## a-InGaZnO$_{4}$ model prepared by cooling at 270 K/ps, Zn atom (bonded to 4 O; 2.82 Å from the defect) at an O vacancy (charge 0; the missing O was bonded to 1 In, 1 Ga and 1 Zn; nearest metals Ga at 1.6 Å, In at 2.4 Å, Zn at 2.5 Å, Zn at 2.8 Å and In at 3.0 Å)
r2SCAN results
remark: such values missed their lab check; a learned potential made the glass; it may ionize in a larger cell
⁶⁷Zn quadrupolar coupling constant C_Q: -22.3 MHz
EFG tensor asymmetry: 0.55